Within HSE06+D3, ScSb3Te6 in C2/m, #12 is found to have an average volume per atom of 30.1 Å³/atom.

Within r²SCAN, B1 zirconium mononitride (spin-orbit: if heavy) is found to have a r2SCAN square-wire resistivity ρ (w = 8 nm, T = 300 K, any SOC correction included) of 20.6 uOhm cm.

RbTlCu2Ge2S6 in P4cc was studied in HSE, where its theoretical direct band gap equals 2.89 eV, its density equals 4.01 g/cm3 and its signed distance to the hull of all other phases (positive above) equals 37 meV/atom.

Within r²SCAN, CsMgH3 in P63/mmc, #194 (species: H2, start: crystal) is found to have an energy cost of H2 loss of 0.80 eV per molecule and a first-step weight loss due to H2 release of 0.31 %.

Within PBEsol, with HSE06's band energies, AlSi7C7N in R3m, #160 (carriers: electrons) is found to have a best-axis electron mobility from a full-matrix-element calculation of 2500 cm² V⁻¹ s⁻¹, an electron mobility perpendicular to the c axis in a tetragonal, trigonal or hexagonal crystal of 2500 cm² V⁻¹ s⁻¹, a μn (∥ c) of 2400 cm² V⁻¹ s⁻¹, an electron weighted mobility μw (mobility × DOS mass^(3/2)) of 410 cm² V⁻¹ s⁻¹, an electron momentum relaxation time of 430 fs and a thermopower magnitude at an electron density of 10¹⁸ cm⁻³ from the same model of 290 uV/K.

OsSn2 in Cmce, #64 was studied in r²SCAN, where its magnetic moment equals 0.00 μB/atom.

Within r²SCAN, the (011) face of Bi2MnFeO6 in P1, #1 is found to have a surface energy of 0.65 J m⁻².

Sm3NbO7 in P21/c, #14 was studied in r²SCAN, where its average volume per atom equals 14.7 Å³/atom.

Within r²SCAN, the (001) face of Fe5AlB2 in I4/mcm, #140 is found to have a work function Φ of 4.14 eV.

Within r²SCAN, Si2C5 in Pna21, #33 is found to have an ion-clamped dielectric constant of 6.96, a frequency of the lowest-lying optic mode at the zone centre of 55 1/cm, a max. Gamma-point phonon frequency (incl. LO/TO splitting) of 1751 1/cm and a mean polar phonon frequency of 161 1/cm.

Within r²SCAN, the (10-12) face of Li2MgCrRe2B6P12 in P31m, #157 (ISPIN = 1) (remark: may be polar) is found to have a surface energy of 1.75 J m⁻².

Ag2ZnSiTe4 in I-42m, #121 (temperature: 300) was studied in Boltzmann equation in r²SCAN+rVV10, where its direction-averaged lattice contribution to the thermal conductivity at 300 K from Boltzmann transport theory at the r2SCAN level equals 1.23 W m⁻¹ K⁻¹, its smallest eigenvalue of the κL tensor at 300 K (r2SCAN-BTE) equals 0.92 W m⁻¹ K⁻¹, its ratio of κL in the most conductive direction to that in the least conductive at 300 K (Boltzmann transport, r²SCAN) equals 1.51, its average relative linewidth ⟨Γ/ω⟩ at 300 K from the r2SCAN phonon Boltzmann equation equals 4.05 % and its ratio of coherence conductivity κc to total lattice thermal conductivity κL at 300 K (BTE with the r2SCAN functional) equals 8.69 %.

Ge3Si in P-4m2, #115 was studied in a thermal average over PBEsol's bands (fitted to HSE06's, with spin-orbit coupling), where its m*h,cond (HSE06 bands) equals 0.318 m0.

Y2MgAu6 in I4/mmm, #139 was studied in r²SCAN, where its square root of the Fermi-surface average of v_F² equals 7.81 10⁵ m/s, its plasma frequency along the a axis equals 5.17 eV, its unscreened plasma frequency along b equals 5.17 eV and its Drude plasma frequency for E ∥ c equals 4.92 eV.

Ag2MgGeTe4 in I-42m, #121 (temperature: 900, bands: hse06, carriers: holes, doping: 19) was studied in AMSET without the carriers' screening of phonons (r²SCAN's bands fitted to HSE06's, with spin-orbit coupling), where its μh (AMSET, 900 K) equals 30 cm² V⁻¹ s⁻¹, its AMSET hole mobility along the second-best axis at 900 K equals 32 cm² V⁻¹ s⁻¹, its POP share of the total hole scattering rate at 900 K (pure crystal) equals 90 %, its Fröhlich scattering rate for holes in the pristine material at 900 K equals 77.3 per ps, its AMSET carrier mobility at a p-type doping level of 10¹⁹ cm⁻³ and T = 900 K equals 25 cm² V⁻¹ s⁻¹ and its AMSET electrical conductivity at 900 K for a hole concentration of 10¹⁹ cm⁻³ equals 40 S/cm.

Sc4Zr5 in P6/mmm, #191 was studied in r²SCAN, where its square root of the Fermi-surface average of v_F² equals 2.34 10⁵ m/s, its plasma frequency along the a axis equals 2.20 eV, its unscreened plasma frequency along b equals 2.20 eV and its Drude plasma frequency for E ∥ c equals 2.13 eV.